Computed values

According to Hartree-Fock, Li2CuSbS4 (Pc) has a median optical transition energy of 14.21 eV.
According to G0W0+BSE, In2PbZrO6 (R3) (on the lattice of Sc2PbZrO6) has a median optical transition energy of 6.924 eV.
At the r2SCAN+rVV10 level, AgNCO (Pm) shows a median optical transition energy of 5.777 eV.
According to r2SCAN+D3(BJ), CS2 (Cmce) (-2.4% biaxial strain in the (001) plane) has a median optical transition energy of 4.363 eV, an E(ε) − E(0) of 0.318 meV per atom and a mean in-plane stress σ∥ (positive = tensile) of -0.096 GPa.
At the TASK level, trigonal Mg4ZnHgAs4 (No. 156) (-3% uniaxial deformation along [0001]) shows a median optical transition energy of 4.602 eV.
At the TASK level, tetragonal germanium diselenide (GeSe2) (No. 92) ([100]–[001] shear strain: +4.5%) shows a median optical transition energy of 5.591 eV.
According to mBJ, orthorhombic LaTaN2O (No. 69) (initial structure: Fmmm) has a median optical transition energy of 5.498 eV.
At the r²SCAN level, trigonal magnesia (MgO) (No. 156) shows a median optical transition energy of 10.18 eV.